First-principles data

formula, system, method, remark, result
"methylated amorphous SiO2 (a model of SiOCH), with 2.8 Si-CH3 and 1.4 OH per nm²", "trihydrido(trimethylamine)aluminium adsorbed on a full inhibitor layer of (dimethylamino)trimethylsilane (bound by SiMe3(NMe2) + H* → SiC3H9* + C2H7N; 0.7 per nm²), 1.45 nm² cell, gas at 10 Pa", transition-state theory on ωB97M-V//r2SCAN+rVV10, not checked against measurements; one patch of a glass that a learned potential made; the slab may have a lower form; with estimated vibrations, "log10 of the equilibrium fractional coverage by the intact molecule, ignoring reactions (250 °C) -7.4"
clean (100)-oriented TiN surface, "reaction [C7H8N]* + Ru(tmm)(CO)3 → [C7H8N]Ru(tmm)(CO)2* + CO (Ru(tmm)(CO)3 = tricarbonyl(trimethylenemethane)ruthenium) at a full inhibitor layer of p-toluidine (bound by toluidine → C7H8N* + ½ H2; 5.6 per nm²), less one molecule per cell,, 1.78 nm² cell, gas at 10 Pa", transition-state theory on optB88-vdW//r2SCAN+rVV10, "not checked against measurements; from a constrained structure, not a true saddle; its electronic state is in doubt; the final products' energy is unknown; with estimated vibrations", "log10 of the net rate per site in s⁻¹, ignoring competing reactions (150 °C) -106.0; log10 of the net rate per site in s⁻¹, ignoring competing reactions (250 °C) -86.2; log10 of the net rate per site in s⁻¹, ignoring competing reactions (350 °C) -72.8"
clean Cu(111), "reaction Ru(EtCp)(dmpd) → C14H19Ru* + H* (by C-H scission; Ru(EtCp)(dmpd) = (2,4-dimethylpentadienyl)(ethylcyclopentadienyl)ruthenium) at a full inhibitor layer of 3-hexyne (bound by hexyne → C6H9* + ½ H2; 2.7 per nm²), less one molecule per cell,, 1.48 nm² cell", optB88-vdW//r2SCAN+rVV10, "not checked against measurements; the inhibitors move aside, over an unknown barrier", reaction energy (from the separated reactants to the adsorbed products) -0.03 eV
a-HfO2 (6.7 OH/nm²), "reaction [C4H7O2]* + Hf(NMe2)4 → NMe2* + [C4H7O2]Hf(NMe2)3* (Hf(NMe2)4 = tetrakis(dimethylamido)hafnium) at a full inhibitor layer of butanoic acid (bound by nPrCOOH + OH* → C4H7O2* + H2O; 5.0 per nm²), less one molecule per cell,, 1.19 nm² cell, gas at 10 Pa", transition-state theory on ωB97M-V//r2SCAN+rVV10, "not checked against measurements; a higher saddle may lie on the way; from a constrained structure, not a true saddle; one patch of a glass that a learned potential made; the product can fall back, so it assumes a further step that takes 1 s; with estimated vibrations", "log10 of the net rate per site in s⁻¹, ignoring competing reactions (150 °C) -42.7; log10 of the net rate per site in s⁻¹, ignoring competing reactions (250 °C) -38.5; log10 of the net rate per site in s⁻¹, ignoring competing reactions (350 °C) -35.7"
clean W(110), "tris(methylcyclopentadienyl)yttrium adsorbed, 1.13 nm² cell", rev-vdW-DF2//r2SCAN+rVV10, this method missed its lab check on desorption; crowded by its periodic images; the adsorbed molecule has a nearly broken bond, molecular adsorption energy (negative if bound) -3.36 eV
clean Ru(0001), "reaction Ru(EtCp)(dmpd) → C14H19Ru* + H* (by C-H scission; Ru(EtCp)(dmpd) = (2,4-dimethylpentadienyl)(ethylcyclopentadienyl)ruthenium) at a full inhibitor layer of ethanol (bound by EtOH → C2H5O* + ½ H2; 5.7 per nm²), 1.57 nm² cell, gas at 10 Pa", transition-state theory on r2SCAN+rVV10, "not checked against measurements; an unconfirmed saddle; assumes that the H is carried off; the inhibitors move aside, over an unknown barrier; with estimated vibrations", "log10 of the net rate per site in s⁻¹, ignoring competing reactions (150 °C) -12.2; log10 of the net rate per site in s⁻¹, ignoring competing reactions (250 °C) -10.1; log10 of the net rate per site in s⁻¹, ignoring competing reactions (350 °C) -8.6"